crystal	symmetry	system	theory	remark	result
RuRhAlSi	F-43m	(110) facet, film thickness 4.2 Å	vdW-DF3-opt1	-	workfunction 5.03 eV
Ta2NbW3	Cmmm	(010) facet, film thickness 20.4 Å	HSE12	-	calculated bandgap 0.00 eV
Ta2WSi2	P4/mbm	-	PBEsol	without LO-TO splitting	highest-frequency Γ mode without LO–TO splitting 477 cm⁻¹
1T-PtTe2	-	Cd_Pt defect, 1 in every 9 substituted	MVS	-	N(E) within ~0.4 eV of EF 0.327 states/eV per atom